mTASK predicts that MnSe in #164 ((0001)-plane biaxial strain: -1%) has a largest spin moment on one atom of 4.536 μB.
DFT (PBEsol) gives Pb₂Ti₄O₉F₂ in #12 ((010)-plane biaxial strain: -2%) a volume of 12.0 Å³ per atom.
WC predicts that a freestanding sheet of GaB₃N₂P₂ (uniaxially strained in-plane by +2%, normal to a shortest lattice vector) (remark: doubtful) has an ionization energy of 5.15 eV.
HSE06+D3 predicts that Sb₂S₂Se in #166 has an elastic constant C33 of 25.05 GPa, an elastic constant C44 of 9.58 GPa and a Poisson's ratio (Hill average) of 0.251.
DFT (PBEsol) gives Nb₃WMo₃ in #42 (-0.75% [010] uniaxial strain) a volume of 16.2 Å³ per atom.
PET-MAD-S 1.6 (machine-learned potential) predicts that Zr₂Sn in #129 (using the Zr₂Ge cell parameters) has a shear modulus (Hill average) of 30.23 GPa, a Young's modulus (Hill average) of 85.15 GPa, an elastic constant C11 of 164.0 GPa, an elastic constant C12 of 158.8 GPa, an elastic constant C13 of 118.1 GPa and an elastic constant C33 of 293.0 GPa.
mTASK gives HfZrMoTiO₈ in #16 (+1.6% [010] uniaxial strain) a largest spin moment on one atom of 1.772 μB.
optB86b-vdW gives Fe₇Al in #225 a density of states within about 0.2 eV of the Fermi level of 1.267 states/eV per atom, a spin polarisation near the Fermi level of -8.85 % and a largest spin moment on one atom of 2.236 μB.